First-principles data

tetragonal Nb2Cu2SiP (space group P4mm)
functional: PBEsol
total magnetic moment per atom: 0.00 μB per atom